Relaxed structures from a DFT study of interstitial N in MgZnO2 (Pmc21)

They can include metastable forms and reference structures, such as a clean host or a free molecule. Learned potentials proposed many of the starting structures, and made any amorphous part.

A periodic cell (Mg16NO32Zn16, charge -3), relaxed in HSE06 with forces of up to 0.21 eV/Å left:
65
Lattice="-6.5291 5.614 5.1527 -6.5291 5.614 -5.1527 -6.5291 -5.614 5.1527" pbc="T T T"
Mg -6.473 4.697 -2.636
O -8.163 3.892 -2.141
O -4.838 3.793 -2.012
O -9.797 6.565 -2.006
Zn -8.164 4.055 -0.165
Zn -11.688 9.201 -0.131
Mg -3.286 0.928 -0.029
Zn -11.438 3.757 -0.015
Zn -4.878 3.761 -0.011
Mg -9.821 6.722 -0.033
Mg -9.625 0.9 0.066
Mg -6.696 0.89 0.079
Mg -13.078 6.465 0.111
O -8.156 2.269 0.255
O -11.388 1.846 0.539
O -4.93 1.846 0.527
O -6.483 4.849 0.513
O -9.841 4.85 0.522
O -13.153 10.299 0.56
O -13.061 4.618 0.747
O -11.489 7.424 0.662
N -8.177 0.011 1.311
Mg -9.661 -0.882 2.39
Mg -6.669 -0.881 2.392
Zn -8.165 1.655 2.403
Mg -3.327 -0.92 2.514
Zn -11.367 1.817 2.517
Zn -4.954 1.814 2.504
Mg -9.743 4.631 2.467
Mg -6.588 4.631 2.458
Zn -14.69 1.902 2.578
Zn -11.429 7.502 2.641
Zn -14.687 7.549 2.707
Mg -16.378 4.62 2.817
Mg -13.013 4.628 2.753
O -11.317 3.696 3.042
O -5.027 3.685 3.032
O -4.957 -1.825 3.149
O -13.055 0.952 3.148
O -8.166 3.635 3.076
O -14.679 3.74 3.235
O -13.058 6.54 3.193
O -9.787 6.479 3.157
O -16.321 6.553 3.183
O -8.167 -1.97 3.31
O -6.414 0.894 3.347
O -9.914 0.888 3.361
Zn -11.171 3.594 5.026
Mg -6.502 -4.686 5.126
Mg -13.031 1.108 5.119
Zn -8.161 3.639 5.077
Zn -8.169 -1.904 5.244
Mg -9.773 0.846 5.282
Zn -14.679 3.991 5.283
O -16.694 4.567 5.4
O -12.666 4.569 5.5
O -9.693 4.686 5.709
O -8.16 -3.823 5.756
O -11.364 1.811 5.81
O -8.158 1.819 5.816
O -14.69 1.945 5.752
O -9.792 -1 5.929
Zn -14.69 1.868 7.735
Zn -11.426 1.892 7.787
O -13.065 0.863 8.311

A periodic cell (Mg16NO32Zn16, charge -2, net moment 1 μB), relaxed in HSE06:
65
Lattice="-6.5291 5.614 5.1527 -6.5291 5.614 -5.1527 -6.5291 -5.614 5.1527" pbc="T T T"
Mg -9.822 4.64 -2.443
Mg -6.495 4.64 -2.446
O -4.812 3.722 -2.07
O -8.158 3.752 -1.941
O -9.785 6.539 -1.924
Zn -11.643 3.6 -0.085
Zn -4.673 3.601 -0.085
Mg -9.812 1.066 -0.002
Mg -6.504 1.066 -0.002
Mg -13.04 6.544 -0.001
Zn -11.43 9.36 0.002
Mg -13.072 0.867 0.103
Mg -3.245 0.867 0.105
Zn -8.157 3.927 0.079
Mg -9.673 6.481 0.087
O -10.088 4.494 0.414
O -6.228 4.496 0.416
O -8.158 1.926 0.6
O -13.127 4.687 0.605
O -11.389 7.448 0.562
O -11.481 1.799 0.67
O -4.836 1.8 0.671
O -13.063 10.239 0.714
N -8.16 5.716 1.307
Mg -9.702 4.759 2.431
Mg -6.617 4.759 2.43
Mg -9.75 -0.96 2.516
Mg -6.566 -0.96 2.516
Zn -11.395 7.459 2.544
Zn -11.425 1.893 2.646
Zn -8.158 1.879 2.583
Zn -4.891 1.893 2.646
Mg -13.017 4.688 2.568
Zn -14.687 7.512 2.582
Zn -14.687 1.896 2.669
O -8.159 -1.916 3.141
O -4.976 -1.893 3.083
O -14.688 3.827 3.098
O -13.061 0.924 3.228
O -9.783 0.895 3.184
O -6.534 0.895 3.185
O -8.159 3.708 3.226
O -11.374 3.792 3.167
O -4.943 3.792 3.167
O -16.316 6.566 3.174
O -13.059 6.565 3.174
O -9.888 6.553 3.338
Zn -8.158 -1.941 5.127
Zn -14.687 3.979 5.069
Mg -13.171 0.867 5.24
Mg -9.804 0.93 5.152
Zn -11.416 3.746 5.155
Zn -8.159 3.722 5.187
O -14.684 2.195 5.619
O -11.455 1.834 5.714
O -16.357 4.805 5.712
O -13.017 4.805 5.712
O -8.158 -3.79 5.815
O -9.718 -0.927 5.758
O -8.158 1.824 5.75
O -9.783 4.624 5.869
Mg -9.829 -0.925 7.721
Zn -14.688 1.739 7.676
Zn -11.45 1.845 7.695
O -12.959 0.939 8.488

A periodic cell (Mg16NO32Zn16, charge +3), relaxed in DD-RSH-CAM with forces of up to 0.23 eV/Å left:
65
Lattice="-6.5291 5.614 5.1527 -6.5291 5.614 -5.1527 -6.5291 -5.614 5.1527" pbc="T T T"
Mg -6.556 4.699 -2.593
O -8.183 3.815 -1.989
O -4.928 3.818 -1.99
O -9.863 6.554 -1.978
Mg -6.552 1.467 -0.348
Mg -9.841 0.949 -0.02
Mg -3.269 0.954 -0.019
Zn -8.203 3.904 -0.024
Zn -4.906 3.908 -0.023
Mg -9.857 6.556 -0.009
Zn -11.49 9.398 0.003
Zn -11.286 3.656 0.133
O -13.084 4.694 0.415
O -8.232 1.971 0.475
O -4.873 1.98 0.467
O -6.556 4.721 0.629
O -11.413 7.53 0.594
O -13.085 10.336 0.602
O -11.444 1.815 0.655
O -9.809 4.748 0.672
Mg -13.083 6.637 0.747
O -6.584 -1.207 1.123
N -6.541 -0.007 1.194
O -6.506 0.462 2.344
Zn -8.457 2.068 2.393
Zn -4.675 2.053 2.393
Mg -13.084 4.572 2.525
Mg -9.806 -0.929 2.577
Mg -3.307 -0.929 2.58
Zn -14.691 1.815 2.612
Zn -11.483 1.814 2.611
Mg -16.36 4.725 2.609
Mg -9.812 4.734 2.606
Mg -6.555 4.7 2.587
Zn -14.887 7.6 2.568
Zn -11.281 7.603 2.569
O -13.084 6.556 2.888
O -13.086 0.92 3.234
O -9.778 0.94 3.176
O -14.719 3.758 3.156
O -11.448 3.758 3.155
O -8.191 3.778 3.168
O -4.924 3.771 3.166
O -16.364 6.548 3.2
O -9.802 6.554 3.2
O -8.3 -1.917 3.308
O -4.811 -1.924 3.305
Mg -6.554 -1.221 3.482
Mg -9.783 0.941 5.146
Zn -14.983 3.579 5.057
Zn -11.175 3.573 5.052
Mg -6.554 -4.65 5.16
Mg -13.086 0.961 5.187
Zn -8.151 3.786 5.157
Zn -8.354 -1.958 5.288
O -14.742 1.836 5.746
O -11.428 1.836 5.745
O -8.225 1.917 5.746
O -8.192 -3.799 5.808
O -9.828 -0.864 5.827
O -16.334 4.711 5.759
O -9.837 4.714 5.761
Zn -14.705 1.867 7.74
Zn -11.46 1.862 7.739
O -13.083 0.948 8.347

A periodic cell (Mg16NO32Zn16, charge +2, net moment 1 μB), relaxed in DD-RSH-CAM with forces of up to 0.28 eV/Å left:
65
Lattice="-6.5291 5.614 5.1527 -6.5291 5.614 -5.1527 -6.5291 -5.614 5.1527" pbc="T T T"
Mg -6.508 4.701 -2.614
O -4.895 3.748 -2.028
O -8.153 3.844 -2.022
O -9.793 6.546 -1.976
Mg -6.488 0.945 -0.056
Mg -9.787 0.986 -0.149
Zn -11.414 3.846 -0.053
Zn -8.162 3.852 -0.058
Zn -11.486 9.362 -0.051
Mg -3.261 0.98 -0.033
Zn -4.875 3.769 -0.013
Mg -9.79 6.596 -0.014
O -11.423 1.89 0.492
O -8.145 1.899 0.45
O -4.899 1.88 0.563
O -13.067 4.728 0.569
O -9.789 4.734 0.59
O -6.509 4.728 0.577
O -11.424 7.503 0.573
O -13.064 10.329 0.58
Mg -9.771 -1.465 2.311
Zn -7.728 2.146 2.302
Zn -11.874 2.186 2.338
Mg -6.535 -0.91 2.544
Mg -3.261 -0.903 2.519
Zn -14.745 1.864 2.543
Zn -4.843 1.863 2.542
Mg -9.79 4.711 2.546
Mg -6.489 4.738 2.538
Mg -13.098 4.757 2.525
Zn -11.446 7.444 2.552
Zn -14.585 7.609 2.618
Mg -16.32 4.544 2.657
N -9.836 1.37 2.912
O -16.324 6.549 2.959
O -8.129 -1.882 3.133
O -4.893 -1.779 3.137
O -13.063 0.955 3.144
O -6.524 0.956 3.146
O -14.641 3.742 3.141
O -4.936 3.737 3.142
O -8.138 3.806 3.12
O -11.461 3.854 3.127
O -13.062 6.565 3.163
O -9.786 6.572 3.151
O -9.862 0.5 3.617
Mg -6.556 -4.669 5.114
Zn -8.168 -1.85 5.142
Mg -13.045 0.982 5.124
Mg -6.54 0.987 5.124
Zn -14.614 3.752 5.1
Zn -11.415 3.776 5.138
Zn -8.168 3.762 5.137
O -16.317 4.732 5.65
O -8.151 -3.739 5.721
O -14.685 1.892 5.727
O -13.045 4.724 5.74
O -9.787 4.723 5.706
O -11.445 1.903 5.764
O -8.147 1.894 5.766
O -9.786 -0.96 5.857
Mg -9.796 0.957 6.007
Zn -14.652 1.825 7.709
Zn -11.533 1.99 7.764
O -13.044 0.936 8.33

A periodic cell (Mg16NO32Zn16, charge +1, net moment 2 μB), relaxed in DD-RSH-CAM with forces of up to 0.15 eV/Å left:
65
Lattice="-6.5291 5.614 5.1527 -6.5291 5.614 -5.1527 -6.5291 -5.614 5.1527" pbc="T T T"
Mg -6.512 4.701 -2.609
O -4.919 3.723 -2.02
O -8.157 3.835 -2.029
O -9.791 6.554 -1.985
Mg -9.791 0.99 -0.068
Mg -6.497 0.955 -0.053
Zn -11.428 3.84 -0.062
Zn -8.155 3.84 -0.062
Mg -3.262 0.97 -0.035
Zn -4.885 3.757 -0.015
Mg -9.791 6.586 -0.021
Zn -11.46 9.371 -0.019
O -11.457 1.917 0.454
O -8.126 1.917 0.454
O -4.894 1.87 0.565
O -13.077 4.732 0.572
O -9.792 4.724 0.587
O -6.507 4.732 0.572
O -11.426 7.489 0.553
O -13.058 10.339 0.584
Zn -11.73 2.106 2.365
Zn -7.852 2.106 2.365
Mg -9.792 -1.224 2.468
Mg -6.542 -0.913 2.543
Mg -3.262 -0.904 2.519
Zn -14.724 1.878 2.546
Zn -4.858 1.878 2.546
Mg -13.1 4.738 2.536
Mg -6.483 4.739 2.536
Zn -11.438 7.454 2.537
Mg -9.791 4.698 2.55
Zn -14.629 7.575 2.608
Mg -16.321 4.607 2.657
N -9.79 1.315 2.796
O -16.32 6.56 3.037
O -8.136 -1.891 3.133
O -4.896 -1.778 3.123
O -13.055 0.963 3.141
O -6.527 0.962 3.141
O -11.466 3.842 3.122
O -8.116 3.842 3.122
O -14.662 3.751 3.159
O -4.921 3.751 3.16
O -13.062 6.561 3.159
O -9.791 6.559 3.152
O -9.793 0.464 3.673
Mg -6.557 -4.659 5.1
Zn -8.169 -1.857 5.138
Mg -13.037 0.985 5.12
Mg -6.545 0.985 5.12
Zn -14.652 3.757 5.133
Zn -11.425 3.772 5.128
Zn -8.158 3.772 5.128
O -8.16 -3.744 5.717
Mg -9.792 0.924 5.709
O -14.685 1.875 5.706
O -16.32 4.722 5.709
O -13.054 4.726 5.737
O -9.792 4.717 5.706
O -11.444 1.906 5.767
O -8.139 1.906 5.766
O -9.791 -1.002 5.874
Zn -14.673 1.84 7.69
Zn -11.482 1.961 7.761
O -13.049 0.947 8.312

A periodic cell (Mg16NO32Zn16, net moment 1 μB), relaxed in DD-RSH-CAM with forces of up to 0.14 eV/Å left:
65
Lattice="-6.5291 5.614 5.1527 -6.5291 5.614 -5.1527 -6.5291 -5.614 5.1527" pbc="T T T"
Mg -6.511 4.705 -2.605
O -4.925 3.706 -2.033
O -8.16 3.837 -2.034
O -9.791 6.564 -1.998
Mg -6.497 0.966 -0.056
Zn -11.439 3.837 -0.058
Zn -8.143 3.837 -0.058
Mg -9.791 1.005 -0.011
Mg -3.262 0.973 -0.04
Zn -4.869 3.77 -0.03
Mg -9.791 6.591 -0.033
Zn -11.453 9.376 -0.006
O -11.475 1.933 0.42
O -8.108 1.933 0.421
O -11.431 7.483 0.543
O -4.888 1.874 0.553
O -13.088 4.743 0.564
O -9.791 4.73 0.579
O -6.495 4.743 0.564
O -13.057 10.347 0.588
Zn -11.598 2.023 2.409
Zn -7.984 2.023 2.41
Mg -9.791 -1.134 2.521
Mg -6.542 -0.909 2.548
Mg -3.262 -0.899 2.517
Zn -14.707 1.893 2.539
Zn -4.875 1.893 2.538
Mg -13.097 4.719 2.531
Mg -9.791 4.681 2.549
Mg -6.486 4.719 2.531
Zn -11.434 7.451 2.528
Zn -14.653 7.559 2.62
Mg -16.321 4.632 2.678
N -9.791 1.328 2.768
O -8.129 -1.908 3.12
O -4.893 -1.777 3.119
O -13.067 0.964 3.137
O -6.515 0.964 3.138
O -11.471 3.849 3.122
O -8.111 3.849 3.122
O -9.791 6.547 3.148
O -16.32 6.562 3.106
O -14.668 3.76 3.173
O -4.915 3.76 3.173
O -13.06 6.551 3.15
O -9.793 0.396 3.719
Mg -6.557 -4.648 5.097
Zn -8.184 -1.844 5.123
Mg -13.022 0.993 5.11
Mg -6.561 0.993 5.11
Zn -14.661 3.762 5.147
Zn -11.427 3.773 5.117
Zn -8.156 3.773 5.117
Mg -9.791 0.913 5.568
O -8.166 -3.74 5.706
O -14.68 1.869 5.696
O -16.321 4.719 5.726
O -13.056 4.733 5.74
O -9.792 4.722 5.706
O -11.439 1.917 5.781
O -8.143 1.917 5.781
O -9.791 -1.011 5.909
Zn -14.677 1.837 7.681
Zn -11.459 1.945 7.773
O -13.052 0.937 8.303

A periodic cell (Mg16NO32Zn16, charge -1), relaxed in DD-RSH-CAM with forces of up to 0.14 eV/Å left:
65
Lattice="-6.5291 5.614 5.1527 -6.5291 5.614 -5.1527 -6.5291 -5.614 5.1527" pbc="T T T"
Mg -6.488 4.69 -2.604
O -4.904 3.685 -2.064
O -8.146 3.827 -2.033
O -9.782 6.552 -2.012
Mg -6.483 0.956 -0.054
Mg -3.252 0.955 -0.054
Zn -11.438 3.809 -0.054
Zn -8.125 3.808 -0.053
Zn -4.811 3.789 -0.059
Mg -9.781 6.566 -0.043
Zn -11.473 9.314 -0.016
Mg -9.782 0.942 0.188
O -11.491 1.93 0.413
O -8.073 1.93 0.414
O -4.866 1.865 0.534
O -13.093 4.72 0.55
O -11.432 7.427 0.543
O -9.781 4.707 0.576
O -6.47 4.72 0.552
O -13.056 10.326 0.587
Mg -9.781 -1.023 2.445
Mg -6.545 -0.922 2.546
Mg -3.253 -0.918 2.523
N -9.783 1.04 2.549
Zn -14.683 1.878 2.518
Zn -11.478 1.941 2.453
Zn -8.087 1.941 2.454
Zn -4.882 1.878 2.518
Mg -9.782 4.634 2.547
Mg -13.075 4.679 2.518
Mg -6.488 4.678 2.52
Zn -11.42 7.437 2.529
Zn -14.662 7.524 2.675
Mg -16.31 4.629 2.78
O -8.13 -1.926 3.089
O -4.889 -1.788 3.12
O -13.054 0.948 3.14
O -6.51 0.949 3.142
O -11.455 3.81 3.136
O -8.109 3.81 3.136
O -13.041 6.515 3.149
O -9.781 6.505 3.137
O -14.631 3.725 3.169
O -4.931 3.725 3.17
O -16.309 6.554 3.207
O -9.788 0.283 3.808
Mg -6.549 -4.661 5.097
Zn -8.223 -1.827 5.094
Mg -12.991 0.966 5.108
Mg -6.57 0.968 5.11
Zn -14.619 3.699 5.137
Zn -11.411 3.743 5.128
Zn -8.151 3.742 5.127
Mg -9.783 0.895 5.557
O -16.31 4.573 5.585
O -8.166 -3.75 5.686
O -14.657 1.813 5.696
O -13.037 4.713 5.737
O -9.78 4.71 5.712
O -11.431 1.904 5.822
O -8.134 1.902 5.82
O -9.78 -1.031 5.999
Zn -14.672 1.824 7.683
Zn -11.428 1.909 7.829
O -13.051 0.902 8.3

A periodic cell (Mg16NO32Zn16, charge -2, net moment 1 μB), relaxed in DD-RSH-CAM with forces of up to 0.14 eV/Å left:
65
Lattice="-6.5291 5.614 5.1527 -6.5291 5.614 -5.1527 -6.5291 -5.614 5.1527" pbc="T T T"
Mg -9.817 4.648 -2.463
Mg -6.5 4.648 -2.465
O -4.819 3.733 -2.07
O -8.158 3.759 -1.955
O -9.786 6.534 -1.923
Zn -11.624 3.614 -0.078
Zn -4.693 3.614 -0.079
Mg -9.81 1.043 0.003
Mg -6.506 1.043 0.003
Mg -13.042 6.539 -0.001
Zn -11.425 9.358 0.003
Mg -13.068 0.873 0.094
Mg -3.249 0.874 0.096
Zn -8.158 3.911 0.071
Mg -9.677 6.468 0.086
O -10.077 4.492 0.428
O -6.238 4.495 0.429
O -8.158 1.907 0.597
O -13.123 4.687 0.608
O -11.395 7.442 0.567
O -11.476 1.798 0.658
O -4.841 1.799 0.659
O -13.061 10.248 0.699
N -8.16 5.722 1.318
Mg -9.706 4.768 2.438
Mg -6.612 4.768 2.437
Mg -9.754 -0.952 2.525
Mg -6.562 -0.953 2.525
Zn -11.427 1.89 2.638
Zn -8.158 1.88 2.582
Zn -4.889 1.89 2.638
Mg -13.024 4.693 2.567
Zn -14.687 7.51 2.585
Zn -11.401 7.467 2.551
Zn -14.687 1.892 2.67
O -8.159 -1.897 3.147
O -4.969 -1.882 3.083
O -14.688 3.83 3.097
O -13.06 0.92 3.229
O -9.784 0.9 3.189
O -6.532 0.899 3.19
O -8.159 3.714 3.213
O -11.388 3.792 3.166
O -4.929 3.792 3.166
O -16.314 6.564 3.18
O -13.06 6.563 3.18
O -9.891 6.559 3.336
Zn -8.158 -1.931 5.136
Zn -14.687 3.951 5.074
Mg -13.167 0.855 5.238
Mg -9.803 0.925 5.151
Zn -11.42 3.744 5.156
Zn -8.159 3.724 5.18
O -14.684 2.171 5.61
O -11.449 1.828 5.719
O -8.158 1.824 5.747
O -16.35 4.793 5.725
O -13.024 4.794 5.725
O -8.158 -3.791 5.809
O -9.723 -0.927 5.761
O -9.785 4.634 5.853
Mg -9.822 -0.921 7.72
Zn -14.688 1.748 7.684
Zn -11.444 1.853 7.703
O -12.955 0.945 8.487

A periodic cell (Mg16NO32Zn16, charge -3), relaxed in DD-RSH-CAM with forces of up to 0.17 eV/Å left:
65
Lattice="-6.5291 5.614 5.1527 -6.5291 5.614 -5.1527 -6.5291 -5.614 5.1527" pbc="T T T"
Mg -6.481 4.704 -2.633
O -8.162 3.892 -2.137
O -4.851 3.789 -2.022
O -9.796 6.567 -1.993
Zn -8.163 4.03 -0.159
Zn -11.671 9.211 -0.13
Mg -3.285 0.919 -0.025
Zn -11.433 3.753 -0.019
Zn -4.885 3.757 -0.016
Mg -9.817 6.689 -0.02
Mg -9.623 0.876 0.07
Mg -6.699 0.87 0.081
Mg -13.077 6.475 0.1
O -8.157 2.246 0.235
O -11.397 1.841 0.546
O -4.922 1.841 0.536
O -9.833 4.829 0.54
O -6.492 4.829 0.534
O -11.483 7.421 0.646
O -13.145 10.295 0.567
O -13.057 4.628 0.724
N -8.176 0.015 1.328
Mg -9.651 -0.862 2.397
Mg -6.676 -0.864 2.394
Zn -8.164 1.661 2.407
Mg -3.316 -0.91 2.517
Zn -11.378 1.827 2.527
Zn -4.944 1.824 2.515
Mg -9.751 4.643 2.483
Mg -6.581 4.641 2.476
Zn -14.69 1.896 2.584
Zn -11.433 7.498 2.629
Mg -13.02 4.642 2.724
Zn -14.687 7.541 2.71
Mg -16.369 4.637 2.783
O -11.329 3.708 3.042
O -5.012 3.698 3.03
O -4.938 -1.828 3.141
O -8.166 3.665 3.083
O -13.056 0.952 3.16
O -14.679 3.747 3.213
O -13.057 6.538 3.196
O -9.789 6.488 3.167
O -16.322 6.552 3.188
O -8.165 -1.973 3.305
O -6.415 0.908 3.344
O -9.912 0.907 3.357
Zn -11.191 3.605 5.031
Mg -6.504 -4.696 5.128
Mg -13.034 1.074 5.131
Zn -8.161 3.653 5.09
Zn -8.167 -1.904 5.238
Mg -9.775 0.857 5.269
Zn -14.684 3.994 5.277
O -16.682 4.55 5.397
O -12.684 4.555 5.501
O -14.69 1.93 5.747
O -9.702 4.683 5.716
O -8.159 -3.822 5.756
O -11.372 1.809 5.796
O -8.159 1.822 5.813
O -9.796 -0.991 5.899
Zn -14.69 1.865 7.736
Zn -11.422 1.887 7.776
O -13.063 0.873 8.319

A periodic cell (Mg16NO32Zn16, charge +2, net moment 1 μB), relaxed in DD-RSH-CAM with forces of up to 0.25 eV/Å left:
65
Lattice="-6.5291 5.614 5.1527 -6.5291 5.614 -5.1527 -6.5291 -5.614 5.1527" pbc="T T T"
Mg -6.552 4.704 -2.602
O -8.183 3.824 -1.999
O -4.921 3.825 -2
O -9.874 6.548 -1.98
Mg -6.549 1.454 -0.329
Mg -9.838 0.961 -0.007
Mg -3.268 0.961 -0.007
Zn -8.215 3.918 -0.022
Zn -4.888 3.923 -0.023
Mg -9.854 6.576 -0.008
Zn -11.463 9.387 -0.009
Zn -11.31 3.671 0.115
O -8.246 2.012 0.438
O -4.854 2.019 0.439
O -13.082 4.695 0.414
O -6.553 4.729 0.625
O -11.418 7.527 0.614
O -13.082 10.319 0.589
O -11.451 1.828 0.664
O -9.828 4.761 0.681
Mg -13.08 6.626 0.745
N -6.539 0.025 1.088
O -6.549 0.548 2.344
Zn -8.302 1.947 2.394
Zn -4.801 1.948 2.396
Mg -13.081 4.586 2.535
Mg -9.791 -0.93 2.573
Mg -3.314 -0.93 2.575
Zn -14.709 1.832 2.631
Zn -11.452 1.833 2.631
Mg -16.353 4.678 2.625
Mg -9.811 4.678 2.626
Mg -6.553 4.676 2.584
Zn -14.89 7.595 2.589
Zn -11.271 7.596 2.588
O -13.08 6.572 2.888
O -13.08 0.929 3.224
O -9.758 0.934 3.173
O -8.171 3.722 3.151
O -4.934 3.724 3.152
O -14.694 3.76 3.2
O -11.469 3.76 3.203
O -16.366 6.52 3.207
O -9.797 6.519 3.207
O -8.299 -1.943 3.304
O -4.81 -1.942 3.303
Mg -6.555 -1.188 3.304
Mg -9.778 0.964 5.145
Zn -8.171 3.772 5.143
Mg -6.552 -4.655 5.171
Mg -13.082 0.963 5.18
Zn -14.83 3.654 5.158
Zn -11.333 3.653 5.161
Zn -8.324 -1.945 5.269
O -14.735 1.831 5.746
O -11.427 1.83 5.746
O -8.183 -3.789 5.817
O -9.804 -0.851 5.833
O -8.213 1.913 5.766
O -16.325 4.713 5.756
O -9.838 4.712 5.757
O -13.088 4.336 6.246
Zn -14.707 1.844 7.736
Zn -11.456 1.845 7.736
O -13.081 0.926 8.355
